Computed values

orthorhombic Al1 C4 Hf1 Nb2 (Pmmm) | HSE | computed band-gap energy 0.0 eV
La5YAu4In2 (I4mm), on the lattice of La5YAu4Ag2 | HSE (remark: doubtful: the average over energy may be far from the value at the Fermi level itself, and can even change the other way) | N(E) within ~0.4 eV of EF 0.645 states/eV per atom
trigonal LiInTe2 (lithium indium ditelluride) (P-3m1), -0.75% strain applied along the [11-20] axis | HSE | computed band-gap energy 0.7 eV [observed: unstrained LiInTe2 (tetragonal, I-42d): band gap 1.5 eV (direct)]
rhombohedral Ca1 Se4 Zn3 (R3m) | HSE | computed band-gap energy 2.3 eV